Simulation summary

Crystal, Space group, Method, Shear modulus [GPa], Young's modulus [GPa]
rhombohedral Ta2Co3Si2 (tantalum cobalt silicide), R3m, DFT-r2SCAN, 98, 257
orthorhombic CaBaSiO4, Pnma, DFT-r2SCAN, 41, 106
hexagonal HfW4C5 (hafnium tungsten carbide), P6_3/mmc, DFT-r2SCAN, 265, 641
triclinic BaBi2O4 (barium bismuth oxide), P1, DFT-r2SCAN, 15, 40
triclinic Fr5SbTe4, P1, r2SCAN+D4, 3, 7
hexagonal LiTaTe2 (lithium tantalum telluride), P6_3/mmc, r2SCAN+rVV10, 39, 95
monoclinic Sc5O7 (scandium oxide), C2/m, r2SCAN+rVV10, 98, 251
cubic Ba3ThB24 (barium thorium boride), Im-3m, DFT-r2SCAN, 146, 338
hexagonal CsLi6Ti12B32 (cesium lithium titanium boride), P6/mmm, DFT-r2SCAN, 86, 195
tetragonal MoIn32Sn15Te16 (molybdenum indium tin telluride), P-4, r2SCAN+rVV10, 15, 40
AcCo2Al9, P6/mmm, DFT-r2SCAN, 63, 155
Ta4Rh3, P6/mmm, DFT-r2SCAN, 133, 341